L11 NiCu (space group No. 166)
functional: PBEsol
magnetic moment: 0.0 μB per atom

Fe5Co4Pt2Ni3 (space group P4mm), +3% uniaxial strain along [001]
functional: PBE
magnetic moment: 1.7 μB per atom